rhombohedral Ge<sub>2</sub>Ni<sub>10</sub>O<sub>16</sub>Sb (R-3m, #166), double counting: following, bands: r2scan, kelvin: 600, wavelength: 5000 / r2SCAN+DMFT at 600 K with no U on the anions / paramagnet's gap in DMFT's optics: 0.0 eV / reflectance at 5000 nm by DMFT: 89 % / absorption coefficient at 5000 nm by DMFT: 19.1 per μm / weight of the conductivity under 0.5 eV by DMFT, as a share of the bands': 20 % / solar absorptance of a flat surface by DMFT: 86 % / daylight transmittance of a metal's 10 nm film by DMFT: 95 %